1. rutile (titania), Li_i center: DFT-HSE06 (remark: a lower state may be missing; the host's gap is unsure; this method missed its lab check) charge-state transition level (+1/0) referenced to the VBM 3.22 eV, charge-state transition level (+1/0) under the CBM 0.19 eV
2. bare Mo(110), reaction Mo(CO)6 → Mo(CO)5* + CO* at a full inhibitor layer of ethanethiol (bound by EtSH → C2H5S* + ½ H2; 5.9 per nm²), less one molecule per cell,, 1.54 nm² cell: r²SCAN+rVV10 (remark: not checked against measurements; from a constrained structure, not a true saddle; the inhibitors move aside, over an unknown barrier; the top may be a constrained point on the way into the layer) transition-state energy referenced to the reactants at infinite separation 1.10 eV, ETS(inhibited) − ETS(uninhibited), each at its best site 6.41 eV
3. Al8Mo3 [C2/m], substitutional Mo on the Al sublattice paired with a single Al vacancy, β = 101°: DFT-r2SCAN (remark: this method missed its lab check on diffusion in compounds; a lower path may exist; uses lower magnetic states in which it wasn't relaxed) energy barrier for migration in the a direction, Em 2.60 eV, diffusion activation energy Q along the a axis, defect formation plus migration, stoichiometric composition at 300 °C 5.28 eV, diffusion barrier along [100] with the lowest metastable state along the pathway as the energy zero 2.09 eV, activation energy for migration along [010] 1.86 eV, activation energy for diffusion along b (formation + migration), stoichiometric crystal at 300 °C 4.54 eV, activation energy for b-axis migration, measured from the lowest-lying metastable configuration on the path 1.46 eV
4. additional H atom in a-W2N, saddle point that sets the percolation threshold energy in one cell, nearby W at 1.77, 1.83 and 1.86 Å, not ZPE-corrected: PBEsol on rescaled r²SCAN geometries (remark: not checked against measurements; the glass itself settled at a site, which makes this unsure; for H in metallic glasses such barriers are mostly above the measured ones; a learned potential made the glass) activation energy for diffusion Qd 1.43 eV
5. an O vacancy holding one H in amorphous In-Ga oxide (In:Ga = 1:2), charge +1, with H bonded to In at 1.85 Å, Ga at 1.87 Å, and 2.51 Å from the nearest O: DFT-r2SCAN (remark: a learned potential made the glass; this method's wavenumbers just missed their lab check) highest harmonic wavenumber of H 1512 cm^-1, q_Bader(H) -0.48 e
6. Cl-covered Si(001)-2×1, reaction C (second layer) + Si (top layer) → C (top layer) + Si (second layer) (direct exchange between the top two layers; the two bonded atoms swap places directly, with no adatom or vacancy to help), 2.36 nm² cell: HSE06-D3(BJ)//r²SCAN+rVV10 (remark: not checked against measurements) activation barrier 3.22 eV, reverse barrier from an intermediate 1.92 eV
7. clean Pt(111) surface, reaction RuCp2 → C10H9Ru* + H* (by C-H scission; RuCp2 = bis(cyclopentadienyl)ruthenium), in-plane cell area 1.07 nm², pressure of the gas 10 Pa: transition-state theory on rev-vdW-DF2//r²SCAN+rVV10 (remark: this method missed its lab check on sticking probabilities; a higher saddle may lie on the way; assumes that the H is carried off; crowded by its periodic images; its electronic state is in doubt; the adsorbed molecule has a nearly broken bond; with estimated vibrations) log10 of the site-normalised net rate (s⁻¹) at 150 °C, parallel reactions not considered 3.5, log10 of the site-normalised net rate (s⁻¹) at 250 °C, parallel reactions not considered 4.2, log10 of the site-normalised net rate (s⁻¹) at 350 °C, parallel reactions not considered 4.1, log10 of the site-normalised net rate (s⁻¹) at 450 °C, parallel reactions not considered 4.1
8. fluorite-type cobalt disilicide [Fm-3m], diffusion of interstitial hydrogen, path: the lowest for long-range travel: DFT-PBEsol (remark: not checked against measurements) lowest principal value of the migration dipole tensor, P_saddle − ⟨P_ground⟩ with the ground state averaged over its orientations (positive when it dilates the lattice) -5.1 eV, middle eigenvalue of ΔP = P_saddle − ⟨P_ground state⟩, with ⟨ ⟩ the average over orientations (positive for lattice expansion) 1.7 eV, highest principal value of the activation elastic dipole tensor (saddle point minus orientation-averaged ground state, positive for expansion) 7.9 eV
9. diamond cubic silicon, Mg_i center, in the q = +2 charge state: DFT-r2SCAN Mg-Si bond length (4 nearest Si atoms) 2.50 angstrom, radial force constant kr between Mg and each of its 4 nearest Si neighbours 5.2 eV/Å², Mg–Si distance (5th to 10th nearest Si atoms) 2.78 angstrom, radial spring constant between magnesium and the 5th to 10th closest silicon atoms 2.0 eV/Å²
10. monoclinic Hf0.5Zr0.5O2 (P21/c) with uncompensated O vacancies on 1.56% of O sites, -2% biaxial strain relative to the polar phase's (001) plane, lowest-energy orientation for this phase, one Hf16Zr16O63 SQS cell: r²SCAN+rVV10 volumetric mass density 8.233 g/cc, effective polar phonon wavenumber 369 cm^-1
11. clean TiN (100) facet, reaction [C4H10O3P]* + Ru(PhEt)(Et-chd) → [C4H10O3P]Ru(PhEt)* + Et-chd (Ru(PhEt)(Et-chd) = (1-ethyl-1,4-cyclohexadiene)(ethylbenzene)ruthenium) at a full inhibitor layer of butylphosphonic acid (bound by BuPO3H2 → PC4H10O3* + ½ H2; 5.6 per nm²), less one molecule per cell,, in-plane cell area 1.78 nm², pressure of the gas 10 Pa: transition-state theory on r²SCAN+rVV10 (remark: not checked against measurements; from a constrained structure, not a true saddle; its electronic state is in doubt; with estimated vibrations) Arrhenius parameter Ea for the rate constant from the adsorbed state at 250 °C 5.80 eV, log10(A / s⁻¹) for the reaction from the adsorbed state at 250 °C 13.9, log10 k_fwd (k_fwd in s⁻¹, adsorbed reactant) at 250 °C -41.9
12. reaction SiH4* + Cl* → SiH3* + HCl* on Ni/Si-terminated NiSi(010) (axes b < a < c): optB88-vdW//rev-vdW-DF2 (remark: not checked against measurements; a pose with a barely broken bond is lower) surface reaction energy ΔE, each adsorbate in its own cell 1.02 eV
13. Cl_O defect in a-Ga-Zn-O (Ga/Zn = 1/2), O site originally coordinated by Ga (1.85 Å) and three Zn (1.97, 2.02 and 2.12 Å): HISS (remark: a learned potential made the glass; not checked against measurements; one site in one model; the ion has left its site, so it's more like an interstitial near a neutral vacancy) charge-state transition level (+1/-1) under the CBM 0.22 eV
14. solid Zn(acac)2(py), crystal of discrete molecules packed in P21/c, 4 f.u. in the primitive cell: rev-vdW-DF2 mass per unit volume 1.531 g/cc, unit-cell length along the unique axis 27.045 angstrom
15. gaseous PtO2, name: platinum dioxide: binary-encounter-Bethe (BEB) theory on Hartree-Fock orbitals with an ωB97M-V threshold (remark: not checked against measurements; its ionization threshold is unsure; Hartree-Fock's electronic state may differ from DFT's) maximum total electron ionization cross section σ_max 6.86 Å², electron energy at the ionization cross section maximum 96 eV
16. amorphous HfO2 surface with an initial OH density of 6.7 nm⁻², after uptake of 6.7 HCl nm⁻², removal of one surface atom as H2O(g), 1.20 nm² supercell: HSE06//r²SCAN+rVV10 (remark: not checked against measurements; a rebuilt layer, which a real surface needn't reach; an upper bound; one patch of a glass that a learned potential made) energy required for removal at the least strongly held site found, any ligands being taken from the surface 0.46 eV
17. adsorbed CH3CCHCCH on Co/Si-terminated CoSi(100): r²SCAN+rVV10//rev-vdW-DF2 (remark: the same calculation in rev-vdW-DF2 missed its lab check; the slab's lower magnetic state isn't used) formation energy ΔEf with respect to gaseous CH4 and H2 5.03 eV
18. alpha-aluminum oxide [R-3c], Al_i center, in the q = +3 charge state: DFT-r2SCAN (remark: such values missed their lab check, which had only other elements) Al 2p EB(defective) − EB(pristine) in the initial-state picture for an atom 0.0 Å from the defect centre 1.59 eV, initial-state chemical shift of the Al 2p binding energy with respect to the defect-free host, averaged over 2 atoms located 2.3 Å from the center of the defect 1.35 eV, initial-state chemical shift of the Al 2p binding energy with respect to the defect-free host, averaged over 6 atoms located 2.8 Å from the center of the defect 1.32 eV
19. wurtzite aluminum nitride [P63mc], Ru_Al center, M_tot = 2 μ_B at q = -1, M_tot = 3 μ_B at q = -2: HISS (remark: the spin is unsure; a lower electronic state was found; such values missed their lab check) emission linewidth at 0 K for electron capture by the -1 charge state 0.46 eV
20. the reaction NbCl* + H* → Nb* + HCl* on Si-terminated NbSi2(10-12): RPBE//rev-vdW-DF2 ΔE‡ from the separately adsorbed reactants 2.78 eV
21. amorphous phase of In-Ga-Zn-O with 2:1:2 cation stoichiometry, O atom (bonded to 2 In and 1 Zn at 1.89 to 2.12 Å), quenched sample no. 1, free of defects: HSE06 on r²SCAN geometries (remark: such values missed their lab check; a learned potential made the glass) nuclear quadrupole coupling constant C_Q of ¹⁷O 5.95 MHz
22. gaseous TiCl2(NH3), name: amminedichlorotitanium: ωB97X-D3(BJ) max. Hirshfeld spin on any one Cl atom 0.03, ammine ligand spin population (Hirshfeld) 0.06
23. OH-terminated amorphous SiO2 (4.1 OH nm⁻²), reaction [C5H13O2Si]* + Ru(tmm)(CO)3 → [C5H13O2Si]Ru(tmm)(CO)2* + CO (Ru(tmm)(CO)3 = tricarbonyl(trimethylenemethane)ruthenium) at a full inhibitor layer of trimethoxy(propyl)silane (bound by Si(nPr)(OMe)3 + H* → SiC5H13O2* + CH4O; 2.8 per nm²), less one molecule per cell,, surface cell area 1.45 nm²: r²SCAN+rVV10 (remark: not checked against measurements; one patch of a glass that a learned potential made; the slab has a lower form) reaction energy from the separated reactants to the adsorbed products 0.93 eV, E(separated products) − E(separated reactants) 1.01 eV
24. vapor-phase NH3 addition to OsO4 producing OsO3(NH2)(OH): transition-state theory with Eckart tunneling on ωB97M-V//ωB97X-D3(BJ) (remark: not checked against measurements; may be far slower at low pressure) log10 k at 100 °C (high-pressure limit, k in cm³ molecule⁻¹ s⁻¹) -30.9, log10 k at 200 °C (high-pressure limit, k in cm³ molecule⁻¹ s⁻¹) -27.1, log10 k at 300 °C (high-pressure limit, k in cm³ molecule⁻¹ s⁻¹) -24.6, log10 k at 400 °C (high-pressure limit, k in cm³ molecule⁻¹ s⁻¹) -22.8